## amorphous In-Ga oxide (In:Ga = 3:1), O atom (bonded to 3 In at 2.03 to 2.16 Å), defect-free, quenched sample 7
DFT (r2SCAN) results
remark: such values missed their lab check; a learned potential made the glass
¹⁷O NMR quadrupolar coupling parameter C_Q: 6.30 MHz
quadrupole asymmetry parameter η: 0.30

## a-InZnO (In:Zn = 1:3), O atom (bonded to 4 Zn at 1.88 to 1.98 Å), defect-free quenched configuration #6
DFT (r2SCAN) results
remark: such values missed their lab check; a learned potential made the glass
¹⁷O NMR quadrupolar coupling parameter C_Q: 1.09 MHz
quadrupole asymmetry parameter η: 0.83

## amorphous InGaZnO4 cooled from the melt at 270 K/ps, mean spectrum of 8 random O atoms, sample 7, generated by quenching, no defect introduced, smeared by 1 eV, energy axis anchored to the peak position measured for ZnO
r2SCAN with half a core hole results
remark: such values missed their lab check; a learned potential made the glass
O K-edge absorption onset at a cross section of 0.25 Mb: 531.93 eV
centroid energy of the O K-edge absorption spectrum between 528 and 548 eV: 538.96 eV
O K-edge XANES peak energy (peak 1 of 2): 535.0 eV
photon energy of O K-edge absorption peak 2 of 2: 537.4 eV

## intermediate structure in the gas-phase conversion of RhH(PF3)3 and H2 into RhH3(PF3)3 by oxidative addition, singlet state, old and new bonds both present
PW6B95-D3(BJ)//ωB97X-D3(BJ) results
remark: not checked against measurements
enthalpy minus the summed enthalpies of the isolated reactants, all at 298 K: -21.7 kJ mol⁻¹